Calculated properties

Within PBEsol, the band of the twist of SiH2 bonded to C and Si (one mode per cell) at the reacting site after the step Si2H6(g) → Si2H5* + H* (at the two atoms of one dimer (bare Si and bare C)) on clean Si(001)-2×1 (2.4 nm² cell) (remark: not checked against measurements; the product may have lower forms; rough, from few k-points) is found to have a per-cell infrared absorption intensity summed over x and y in the surface plane of 300 km/mol. Within PBEsol, the band of the O-H stretch of OH bonded to two Hf (one mode per cell) at the reacting site after the step Hf-O-H* + HfCl4 → Hf-O-HfCl3* + HCl (earlier: HfCl4 binds at O-H and loses Cl as HCl, then H2O replaces the grafted group's Cl with OH, releasing HCl (three times)) on α-cristobalite SiO2(101) with 4.9 single silanols per nm² (1.6 nm² cell) (remark: not checked against measurements; the product may have lower forms; rough, from few k-points) is found to have a per-cell infrared absorption intensity summed over x and y in the surface plane of 120 km/mol. The band of the bend of OH bonded to two Hf (the higher in wavenumber of 2 such; 2 modes per cell) at the reacting site before the step O-H* + HfCl4 → O-HfCl3* + HCl on hydroxylated monoclinic HfO2(-111), with 2.3 terminal OH and 2.3 bridging OH per nm² (1.3 nm² cell) was studied in r2SCAN+rVV10 (remark: not checked against measurements), where its infrared band strength per cell for out-of-plane polarisation equals 2.2 km/mol. Within rev-vdW-DF2, the band of the scissor of NH2 bonded to Si (4 modes per cell) at the reacting site before the step N-H* + SiMe3(NMe2) → N-SiMe2(NMe2)* + CH4 on β-Si3N4(0001) (NH2: 6.0 nm⁻², NH: 6.0 nm⁻²) (in-plane cell area of 1.5 nm²) (remark: not checked against measurements) is found to have an infrared band strength per cell for out-of-plane polarisation of 110 km/mol. The band of the O-H stretch of OH bonded to two Al (the lower in wavenumber of 2 such; 2 modes per cell) at the reacting site before the step O-H* + Hf(OMe)4 → O-Hf(OMe)3* + MeOH on hydroxylated α-Al2O3(0001) surface with 15.3 bridging OH groups per nm² (in-plane cell area of 1.4 nm²) was studied in PBEsol (remark: not checked against measurements; rough, from few k-points), where its per-cell infrared absorption intensity summed over x and y in the surface plane equals 53 km/mol.